r2SCAN gives HgIn₄Sb₄Se in R3m (+0.8% uniaxial strain along [11-20]) a strain energy of 0.341 meV/atom and a stress along the uniaxial loading direction (positive for tension) of 0.418 GPa.
MACE-MPA-0 (machine-learned potential) gives Ta2MoPd9 in P4/mmm (+2.4% biaxial strain in the (001) plane) a strain energy of 14.21 meV/atom and a mean in-plane stress σ∥ (positive = tensile) of 5.614 GPa.